First-principles data

Ti3TaAl8 [Imm2] was studied in PET-OMat-S (machine-learned potential), where its volume equals 16.0 Å³ per atom.